Computed values

## zinc-blende InAs in F-43m, Sn on As's site, charge +1, 2 unpaired electrons
HSE results
remark: rough, as its electronic state depends on the k-points
on-site force constant of Sn (softest direction): 5.3 eV/Å²
on-site force constant of Sn (intermediate direction): 5.3 eV/Å²
on-site force constant of Sn (stiffest direction): 9.4 eV/Å²